DFT results

r2SCAN predicts that the (01-13) surface of Mg2BeSiB2C2 [P3m1] has a surface energy of 1.67 J/m2.
r2SCAN predicts that VCrN2(10-11) [P-3m1, trigonal] has a surface energy of 2.39 J/m2.
r2SCAN+rVV10 gives CdMg2Ag2Te4(11-1) [C2/m, monoclinic] a surface energy of 0.44 J/m2.
r2SCAN+rVV10 gives SeO2(10-1) [P21, monoclinic] a surface energy of 0.19 J/m2.
r2SCAN predicts that Mg11N(0001) [P-3m1, trigonal] has a surface energy of 0.63 J/m2.
r2SCAN gives HgCu2SiS4(001) [I-42m, tetragonal] a surface energy of 0.37 J/m2.
r2SCAN+rVV10 gives SnCdI6(0001) [R3, rhombohedral] a surface energy of 0.11 J/m2.
r2SCAN predicts that Pb6Tl6CdK6(10-11) [R-3, rhombohedral] has a surface energy of 0.20 J/m2.
r2SCAN gives PtBa6GeP(001) [C2, monoclinic] a surface energy of 0.17 J/m2.
r2SCAN gives AlHf2Si2(112) [Immm, orthorhombic] a surface energy of 1.51 J/m2.
r2SCAN gives W2TaGeSi5(110) [I4mm, tetragonal] a surface energy of 2.25 J/m2.
r2SCAN gives Ge2As2S7(102) [Pna21, orthorhombic] (remark: perhaps lowered by a distortion) a surface energy of 0.18 J/m2.
r2SCAN gives tetragonal Mo5Si3(321) a surface energy of 2.57 J/m2.
r2SCAN+rVV10 gives the (101) surface of NO2F [Aea2] a surface energy of 0.05 J/m2.
r2SCAN gives PdNiFe2(110) [P4/mmm, tetragonal] a surface energy of 2.06 J/m2.
r2SCAN+rVV10 predicts that the (10-12) surface of Sc3Sb2S [P-3m1] has a surface energy of 0.69 J/m2.
r2SCAN gives ordered Na2Ga0.5Al0.5TaO5(011) [Pmc21, orthorhombic] a surface energy of 1.12 J/m2.
r2SCAN predicts that the (110) surface of Ba4Bi2Cd2O10(O2) [P1] (remark: may be polar) has a surface energy of 0.73 J/m2.
r2SCAN+U gives Ti8Pb8O23(010) [Pm, monoclinic] a surface energy of 0.80 J/m2.
r2SCAN predicts that CaGeN2(100) [Pca21, orthorhombic] has a surface energy of 1.07 J/m2.
r2SCAN predicts that Al2Ge2S7(010) [Pmn21, orthorhombic] has a surface energy of 0.24 J/m2.
r2SCAN gives PtTe5(103) [P21/m, monoclinic] a surface energy of 0.14 J/m2.
PBEsol predicts that the (10-11) surface of Ti4In2CN [P-3m1] has a surface energy of 2.01 J/m2.
r2SCAN predicts that HfCs2Ge3O9(010) [P212121, orthorhombic] has a surface energy of 0.61 J/m2.